r2SCAN run on LuRh2 Laves phase, crystal structure from r2SCAN finished: average Fermi velocity = 4.58 ×10⁵ m/s
r2SCAN run on Zr5Sn3B [P6_3/mcm], crystal structure from r2SCAN finished: average Fermi velocity = 3.52 ×10⁵ m/s
LAK run on titanium tin carbide MAX phase [P6_3/mmc], crystal structure from r2SCAN finished: average Fermi velocity = 6.00 ×10⁵ m/s
LAK run on BaPt [P6_3/mmc], crystal structure from r2SCAN finished: average Fermi velocity = 5.76 ×10⁵ m/s